DFT results

| Crystal | Space group | Case | Method | Remark | Formation energy [eV] |
|---|---|---|---|---|---|
| intermetallic Sc4RhPd2In | R-3m, no. 166 | neutral Pd antisite on the In site (PdIn), 32-atom supercell, referenced to the pure elements | optB88-vdW | doubtful: it includes the strain energy of another functional's geometry | -0.99 |
| titanium molybdenum selenide TiMo2Se6 | P3m1, no. 156 | neutral Mo vacancy defect (VMo) (site 1 of 2), 36-atom supercell, referenced to the pure elements | SevenNet-l3i5 (machine-learned potential) | doubtful: it includes the strain energy of another functional's geometry | 3.55 |
| intermetallic SrCaAg | I4mm, no. 107 | neutral Sr vacancy defect (VSr), 27-atom supercell, referenced to the pure elements | r2SCAN | - | 1.10 |
| Ga2Al6As5Sb3 | Cm, no. 8 | neutral Sb antisite on the As site (SbAs) (site 4 of 5), 48-atom supercell, referenced to the pure elements | PBEsol | doubtful: it relaxed to a cell whose proportions differ from the given one's by over 8% | 0.57 |
| intermetallic Pt2Cu3 | P4_2/m, no. 84 | neutral Cu vacancy defect (VCu) (next to 6 Cu and 6 Pt), Cu-rich limit, 40-atom supercell | MACE-MPA-0 (machine-learned potential) | - | 1.41 |
| Sb6SeTe8 | - | neutral Te vacancy (site 2 of 4) in a sheet, 30-atom cell, from the pure elements | PET-OMat-S+D3(BJ) (machine-learned potential) | - | 1.28 |
| cadmium zinc tin oxide Cd3ZnSn2O8 | Pm, no. 6 | neutral Zn antisite on the Sn site (ZnSn) (site 2 of 2), 28-atom supercell, referenced to the pure elements | MACE-MPA-0+D3(BJ) (machine-learned potential) | - | 4.03 |
| barium gold silver silicide Ba2Au4AgSi3 | P-4m2, no. 115 | neutral Ba vacancy defect (VBa), 30-atom supercell, referenced to the pure elements | TM | doubtful: it includes the strain energy of another functional's geometry | 4.19 |
| Ga2Al5As2Sb5 | R3m, no. 160 | neutral As antisite on the Ga site (AsGa) (next to 4 Sb), 42-atom supercell, referenced to the pure elements | PET-OMat-S (machine-learned potential) | - | 1.38 |
| intermetallic LaNiCu11 | P-1, no. 2 | neutral Cu vacancy defect (VCu) (next to 9 Cu, 2 La and 1 Ni), 26-atom supercell, referenced to the pure elements | SevenNet-0 (machine-learned potential) | - | 0.91 |
| intermetallic SrPtAu11 | P-1, no. 2 | neutral Au vacancy defect (VAu) (site 7 of 7), 26-atom supercell, referenced to the pure elements | HSE06 | doubtful: it includes the strain energy of another functional's geometry | 0.41 |
| intermetallic K8Na3Tl13 | R-3m, no. 166 | neutral Tl vacancy defect (VTl) (next to 5 K, 1 Na and 6 Tl), 24-atom supercell, referenced to the pure elements | PET-OMAD-S (machine-learned potential) | - | 0.79 |